Calculated properties

Mn3Ba2Sb2O2 in I4/mmm by r²SCAN -> net magnetic moment μ 0.0 μ_B/atom
SnIn2ZnO6 in Ibca by r²SCAN -> net magnetic moment μ 0.0 μ_B/atom
Cu2Zr2Y2O in I4/mmm by r²SCAN -> net magnetic moment μ 0.0 μ_B/atom
SnTi5N2 in Cmmm by r²SCAN -> net magnetic moment μ 0.0 μ_B/atom
V2Ta5Ti2Ge3C6 in P-6m2 by r²SCAN (remark: the magnetic order is undecided) -> net magnetic moment μ 0.0 μ_B/atom
AlInTeO6 in P321 by r2SCAN+rVV10 -> net magnetic moment μ 0.0 μ_B/atom
Y3NiIr2Al3 in P-62m by r²SCAN -> net magnetic moment μ 0.0 μ_B/atom
Re4Ta3Zr in P4/mmm by r²SCAN -> net magnetic moment μ 0.0 μ_B/atom
V2MnFe in Fm-3m by r²SCAN -> net magnetic moment μ 0.2 μ_B/atom
Ta3N in I4/mmm by r²SCAN -> net magnetic moment μ 0.0 μ_B/atom
WZrSi in P-62m by GGA-PBEsol -> net magnetic moment μ 0.0 μ_B/atom
hexagonal zirconium monoxide by r²SCAN -> net magnetic moment μ 0.0 μ_B/atom
TaZrN2 in P63/mmc by r²SCAN -> net magnetic moment μ 0.0 μ_B/atom
Zn2SiO5 in Imm2 by r²SCAN -> net magnetic moment μ 0.0 μ_B/atom
TaHf2N in R-3m by r²SCAN -> net magnetic moment μ 0.0 μ_B/atom
Rb2CaHf3O8 in R-3m by r²SCAN -> net magnetic moment μ 0.0 μ_B/atom
Al6NbZr in Cmmm by r²SCAN -> net magnetic moment μ 0.0 μ_B/atom
Ga2Ir7Pr3 in R-3m by r²SCAN (remark: 4f moments left out) -> net magnetic moment μ 0.0 μ_B/atom
Sc3P in Cmcm by GGA-PBEsol -> net magnetic moment μ 0.0 μ_B/atom
delafossite CuGaO2 in R-3m by r²SCAN -> net magnetic moment μ 0.0 μ_B/atom
Zr2N in P-3m1 by r²SCAN (remark: the magnetic order is undecided) -> net magnetic moment μ 0.2 μ_B/atom
HfSrLi2O4 in I-42m by r²SCAN -> net magnetic moment μ 0.0 μ_B/atom
AlBiGe6O16 in Pmmn by r²SCAN -> net magnetic moment μ 0.0 μ_B/atom
Mn2WAl in Fm-3m by r²SCAN -> net magnetic moment μ 1.3 μ_B/atom